monoclinic Li4NbSnF12 (lithium niobium tin fluoride) (C2/m, monoclinic) by r²SCAN → energy of mixing ΔE_mix (reference states: Li2SnF6 and Li2NbF6, both in space group P-31m) 1.476 meV per atom